DFT results

| crystal | symmetry | system | functional | remark | result |
|---|---|---|---|---|---|
| diamond (carbon) | - | pair made of a substitutional beryllium dopant and a monovacancy, charge -1, spin 1/2, about Cs symmetry, nucleus: C with 3 C at 1.51 to 1.53 Å and 1 Be at 1.74 Å, 4.02 Å from the atom with the most spin | HSE06 | - | ¹³C Fermi contact term a 39.5 MHz; anisotropic ¹³C HFC A_aniso (A∥ = A_iso + 2A_aniso) 7.56 MHz; atomic spin population (Voronoi partitioning) 0.061 electrons; s-projected spin magnetization within the atom's PAW sphere 0.007 electrons; net p-electron spin within the atom's projector augmented-wave sphere 0.041 electrons |
| 4H-silicon carbide | P6₃mc | pair made of an aluminum dopant on a silicon site and an interstitial fluorine atom, 4H polytype, charge -1, spin 1/2, on the hexagonal site of Si, about C1 symmetry, nucleus: C with 4 Si at 1.88 to 1.89 Å, 2.8 Å from the atom with the most spin | DD-PBE0 on HSE06 geometries | this charge is never the stable one | ¹³C Fermi contact term a 19.7 MHz; anisotropic ¹³C HFC A_aniso (A∥ = A_iso + 2A_aniso) 6.64 MHz; atomic spin population (Voronoi partitioning) 0.061 electrons |